Computed values

PBEsol run on CrFeGe2 (Fm-3m) finished: volume = 12.4 Å³ per atom
r²SCAN run on Ba2CaMgPb2 (Pmc21), 1 + 1 superlattice finished: hole mass (harmonic mean over directions) = 0.307 m_e